When BaSb₃Te₄ in Pm3̄m (wavelength: 633, thickness: 10) is calculated with PBEsol, the contrast of the reflectance between polarisations at 633 nm is 0 points.
When Nb₂BaO₅ in I4₁/amd (wavelength: 633, thickness: 10) is calculated with PBEsol, the contrast of the reflectance between polarisations at 633 nm is 29 points, the mean absorption of a small sphere in water from 400 to 700 nm is 16.1 μm² per μm³, the mean absorption of a small sphere in water from 700 to 1350 nm is 27.8 μm² per μm³ and the mean ε2 of the transitions between bands from 800 to 2500 nm is 4.1.